- h-BN in P6_3/mmc, B-site Ga: r2SCAN+rVV10 with HSE06 band edges (remark: a further charge may be stable) maximum stable charge state 1 e, lowest value of q among the stable charge states -2 e
- cubic BAs, B-site Sn: HSE06 (remark: a further charge may be stable; this method missed its lab check) maximum stable charge state 1 e, lowest value of q among the stable charge states 0.00 e
- polar orthorhombic ZrO2, O-site Cl, on the 4a site with 3 Zr + 1 O neighbours at a mean 2.23 Å: HSE06 (remark: the carriers may be the host's own; a further charge may be stable; this method missed its lab check) maximum stable charge state 1 e, lowest value of q among the stable charge states -1 e
- C-type Y2O3, Y-site C, on the 24d site with 6 O neighbours at a mean 2.28 Å: DD-RSH-CAM (remark: this method missed its lab check) maximum stable charge state 1 e
- In3AlAs4 in P-43m, Co on In's site, an ordered alloy: HSE06 (remark: a further charge may be stable; this method missed its lab check) maximum stable charge state 0.00 e, lowest value of q among the stable charge states -1 e
- molybdenite (MoS2) in P6_3/mmc, Mo-site Li: HSE06 maximum stable charge state 0.00 e
- 2H-WSe2 in P6_3/mmc, Se-site Br: r2SCAN+rVV10 with HSE06 band edges (remark: a further charge may be stable; this method missed its lab check) maximum stable charge state 1 e, lowest value of q among the stable charge states 0.00 e
- diamond cubic Si, substitutional Sb dopant: r2SCAN with HSE06 band edges (remark: a further charge may be stable; this method missed its lab check) maximum stable charge state 1 e, lowest value of q among the stable charge states 0.00 e
- wurtzite ZnO in P6_3mc, Zn-site Ir: r2SCAN with HSE06 band edges (remark: a further charge may be stable) maximum stable charge state 3 e, lowest value of q among the stable charge states 0.00 e
- C in Fd-3m, Ga on C's site: HSE06 (remark: a charge may not be stable; not checked against measurements) maximum stable charge state 1 e
- Zn2SnO4 (zinc tin oxide) in P4_122, interstitial K atom: r2SCAN with HSE06 band edges (remark: a lower state may be missing) maximum stable charge state 1 e, lowest value of q among the stable charge states 0.00 e
- alpha-Si3N4 in P31c, interstitial Cr atom: r2SCAN with HSE06 band edges (remark: a lower state may be missing; a further charge may be stable; a charge may not be stable; the carriers may be the host's own) maximum stable charge state 3 e
- rutile TiO2 in P42/mnm, Cl on O's site: r2SCAN with HSE06 band edges (remark: a further charge may be stable; this method missed its lab check) maximum stable charge state 1 e, lowest value of q among the stable charge states 0.00 e
- 3C-SiC, C-site Cr: HSE06 (remark: a charge may not be stable; this method missed its lab check) maximum stable charge state 3 e
- monoclinic HfO2 in P21/c, interstitial H: r2SCAN with HSE06 band edges (remark: a lower state may be missing) maximum stable charge state 1 e, lowest value of q among the stable charge states -1 e
- InAl7N8 (indium aluminum nitride) in Cm, In-site Zr, an ordered alloy: r2SCAN with HSE06 band edges (remark: a further charge may be stable; this method missed its lab check) maximum stable charge state 1 e, lowest value of q among the stable charge states 0.00 e